Computed values

| compound | system | method | remark | result |
|---|---|---|---|---|
| the gas-phase reaction Si(NMe2)3(NiPr2) → Si(NMe2)3 + NiPr2 | - | a collision-limit estimate on r2SCAN-D4//PBE0-D3(BJ) | not checked against measurements | upper bound on log10(k∞/s⁻¹) at 200 °C -16.1; upper bound on log10(k∞/s⁻¹) at 300 °C -9.5; upper bound on log10(k∞/s⁻¹) at 400 °C -4.9 |
| gas-phase reaction InMe3(SMe2) → InMe3 + Me2S | - | a collision-limit estimate on ωB97M(2)//PBE0-D3(BJ) | not checked against measurements | upper bound on log10(k∞/s⁻¹) at 200 °C 11.6; upper bound on log10(k∞/s⁻¹) at 300 °C 12.6 |
| gas-phase reaction TaH5 → TaH4 + H | - | a collision-limit estimate on PBE0-D3(BJ) | not checked against measurements | upper bound on log10(k∞/s⁻¹) at 200 °C -12.1; upper bound on log10(k∞/s⁻¹) at 300 °C -7.1; upper bound on log10(k∞/s⁻¹) at 400 °C -3.7 |
| gas-phase reaction InH2F → InHF + H | - | a collision-limit estimate on CCSD(T)//PBE0-D3(BJ) | not checked against measurements | upper bound on log10(k∞/s⁻¹) at 200 °C -15.3; upper bound on log10(k∞/s⁻¹) at 300 °C -9.7; upper bound on log10(k∞/s⁻¹) at 400 °C -5.8 |
| the gas-phase reaction In(dmae) → In + dmae | dmae: 2-dimethylaminoethoxo | a collision-limit estimate on ωB97M-V//PBE0-D3(BJ) | not checked against measurements; spin-orbit coupling is treated only roughly | upper bound on log10(k∞/s⁻¹) at 200 °C -23.8; upper bound on log10(k∞/s⁻¹) at 300 °C -16.7; upper bound on log10(k∞/s⁻¹) at 400 °C -11.7 |
| the gas-phase reaction Si(allyl)(NMe2)3 → Si(NMe2)3 + allyl | - | a collision-limit estimate on PBE0-D3(BJ) | not checked against measurements | upper bound on log10(k∞/s⁻¹) at 200 °C -12.9; upper bound on log10(k∞/s⁻¹) at 300 °C -7.2; upper bound on log10(k∞/s⁻¹) at 400 °C -3.1 |
| the gas-phase reaction InH2I → InH2 + I | - | a collision-limit estimate on ωB97M-V//PBE0-D3(BJ) | not checked against measurements | upper bound on log10(k∞/s⁻¹) at 200 °C -16.0; upper bound on log10(k∞/s⁻¹) at 300 °C -10.5; upper bound on log10(k∞/s⁻¹) at 400 °C -6.6 |
| the gas-phase reaction [AlH2(NEtMe)]2 → 2 AlH2(NEtMe) | - | a collision-limit estimate on ωB97M-V//PBE0-D3(BJ) | not checked against measurements | upper bound on log10(k∞/s⁻¹) at 200 °C -4.8; upper bound on log10(k∞/s⁻¹) at 300 °C -0.3; upper bound on log10(k∞/s⁻¹) at 400 °C 2.8 |
| gas-phase reaction Ru(dmbd)(CO)3 → Ru(dmbd)(CO)2 + CO | dmbd: 2,3-dimethylbutadiene | a collision-limit estimate on ωB97M(2)//PBE0-D3(BJ) | not checked against measurements | upper bound on log10(k∞/s⁻¹) at 200 °C -1.0; upper bound on log10(k∞/s⁻¹) at 300 °C 2.4; upper bound on log10(k∞/s⁻¹) at 400 °C 4.8 |
| the gas-phase reaction SiH3(NSi2H6) → SiH2(NSi2H6) + H | NSi2H6: disilylamido | a collision-limit estimate on ωB97M(2)//PBE0-D3(BJ) | not checked against measurements | upper bound on log10(k∞/s⁻¹) at 200 °C -24.9; upper bound on log10(k∞/s⁻¹) at 300 °C -17.4; upper bound on log10(k∞/s⁻¹) at 400 °C -12.2 |
| the gas-phase reaction WMeF5 → WF5 + Me | - | a collision-limit estimate on r2SCAN-D4//PBE0-D3(BJ) | not checked against measurements | upper bound on log10(k∞/s⁻¹) at 200 °C -4.5; upper bound on log10(k∞/s⁻¹) at 300 °C -0.5; upper bound on log10(k∞/s⁻¹) at 400 °C 2.2 |
| gas-phase reaction MgCp2(NH3) → MgCp2 + NH3 | - | a collision-limit estimate on CCSD(T)//PBE0-D3(BJ) | not checked against measurements; at the collision or kT/h limit | upper bound on log10(k∞/s⁻¹) at 400 °C 13.1 |
| gas-phase reaction Si(SiMe3)Cl3 → SiCl3 + SiMe3 | - | a collision-limit estimate on r2SCAN-D4//PBE0-D3(BJ) | not checked against measurements | upper bound on log10(k∞/s⁻¹) at 200 °C -15.6; upper bound on log10(k∞/s⁻¹) at 300 °C -9.5; upper bound on log10(k∞/s⁻¹) at 400 °C -5.2 |
| gas-phase reaction MoI5 → MoI4 + I | - | a collision-limit estimate on PBE0-D3(BJ) | not checked against measurements | upper bound on log10(k∞/s⁻¹) at 200 °C 8.9; upper bound on log10(k∞/s⁻¹) at 300 °C 10.1; upper bound on log10(k∞/s⁻¹) at 400 °C 11.0 |
| gas-phase reaction LaCp2H → LaCp2 + H | - | a collision-limit estimate on PBE0-D3(BJ) | not checked against measurements | upper bound on log10(k∞/s⁻¹) at 200 °C -14.7; upper bound on log10(k∞/s⁻¹) at 300 °C -9.4; upper bound on log10(k∞/s⁻¹) at 400 °C -5.7 |
| gas-phase reaction GaMe2(OH) → GaMe2 + OH | - | a collision-limit estimate on ωB97M(2)//PBE0-D3(BJ) | not checked against measurements | upper bound on log10(k∞/s⁻¹) at 200 °C -33.3; upper bound on log10(k∞/s⁻¹) at 300 °C -24.4; upper bound on log10(k∞/s⁻¹) at 400 °C -18.2 |
| gas-phase reaction Hf(MeCp)H3 → Hf(MeCp)H2 + H | - | a collision-limit estimate on PBE0-D3(BJ) | not checked against measurements | upper bound on log10(k∞/s⁻¹) at 200 °C -17.8; upper bound on log10(k∞/s⁻¹) at 300 °C -11.7; upper bound on log10(k∞/s⁻¹) at 400 °C -7.3 |
| gas-phase reaction IrI2 → IrI + I | - | a collision-limit estimate on CCSD(T)//PBE0-D3(BJ) | not checked against measurements; spin-orbit coupling is treated only roughly | upper bound on log10(k∞/s⁻¹) at 200 °C -14.0; upper bound on log10(k∞/s⁻¹) at 300 °C -8.6; upper bound on log10(k∞/s⁻¹) at 400 °C -4.9 |
| gas-phase reaction Si(CH2tBu)Cl3 → SiCl3 + CH2tBu | - | a collision-limit estimate on ωB97M(2)//PBE0-D3(BJ) | not checked against measurements | upper bound on log10(k∞/s⁻¹) at 200 °C -22.2; upper bound on log10(k∞/s⁻¹) at 300 °C -14.8; upper bound on log10(k∞/s⁻¹) at 400 °C -9.5 |
| the gas-phase reaction Ge(vinyl)4 → Ge(vinyl)3 + vinyl | - | a collision-limit estimate on ωB97M(2)//PBE0-D3(BJ) | not checked against measurements | upper bound on log10(k∞/s⁻¹) at 200 °C -21.0; upper bound on log10(k∞/s⁻¹) at 300 °C -13.9; upper bound on log10(k∞/s⁻¹) at 400 °C -9.0 |
| the gas-phase reaction InBr3(thf) → InBr3 + THF | thf: tetrahydrofuran | a collision-limit estimate on r2SCAN-D4//PBE0-D3(BJ) | not checked against measurements | upper bound on log10(k∞/s⁻¹) at 200 °C 7.0; upper bound on log10(k∞/s⁻¹) at 300 °C 9.0; upper bound on log10(k∞/s⁻¹) at 400 °C 10.3 |
| gas-phase reaction [AlH2(OMe)]2 → 2 AlH2(OMe) | - | a collision-limit estimate on PBE0-D3(BJ) | not checked against measurements | upper bound on log10(k∞/s⁻¹) at 200 °C -7.1; upper bound on log10(k∞/s⁻¹) at 300 °C -2.4; upper bound on log10(k∞/s⁻¹) at 400 °C 0.8 |
| gas-phase reaction [Zn(NHtBu)2]2 → 2 Zn(NHtBu)2 | - | a collision-limit estimate on PBE0-D3(BJ) | not checked against measurements | upper bound on log10(k∞/s⁻¹) at 200 °C 4.0; upper bound on log10(k∞/s⁻¹) at 300 °C 7.0; upper bound on log10(k∞/s⁻¹) at 400 °C 9.2 |
| gas-phase reaction [Ga(OtBu)]2 → 2 Ga(OtBu) | - | a collision-limit estimate on r2SCAN-D4//PBE0-D3(BJ) | not checked against measurements | upper bound on log10(k∞/s⁻¹) at 200 °C 7.2; upper bound on log10(k∞/s⁻¹) at 300 °C 9.4; upper bound on log10(k∞/s⁻¹) at 400 °C 10.9 |